| formula | case | theory | energy difference ΔE with respect to the unstrained lattice [meV/atom] | uniaxial stress (+ tensile, − compressive) [GPa] |
|---|---|---|---|---|
| low cristobalite (O2Si) | uniaxially strained by +2% along [001] | non-SCC DFTB (tight binding) | 0.641 | 0.762 |